{"formula": "4H-CSi", "case": "C-site P complexed with Si-site Mg, 4H polytype, charge +1, spin 1, on the quasi-cubic site of C and the quasi-cubic site of Si, about Cs symmetry, nucleus: C with 3 Si at 1.85 to 1.89 Å and 1 Mg at 2.11 Å, with the most spin, mean of 2 alike", "xc": "DD-PBE0 on HSE06 geometries", "carbon-13 contact hyperfine coupling [MHz]": 22.0, "¹³C anisotropic hyperfine parameter b (A∥ = a + 2b) [MHz]": 24.5, "net spin within the atom's Voronoi cell [electrons]": 0.522}
{"formula": "cubic diamond (C)", "case": "Si at a substitutional site complexed with S at a substitutional site, charge -1, spin 1/2, about Cs symmetry, nucleus: C with 4 C at 1.53 to 1.55 Å, 2.36 Å from the atom with the most spin, mean of 2 alike", "xc": "DFT-HSE06", "carbon-13 contact hyperfine coupling [MHz]": 26.0, "¹³C anisotropic hyperfine parameter b (A∥ = a + 2b) [MHz]": 1.22, "net spin within the atom's Voronoi cell [electrons]": 0.018, "PAW-sphere s spin population of the atom [electrons]": 0.003, "atomic p spin population ρp (PAW sphere) [electrons]": 0.005}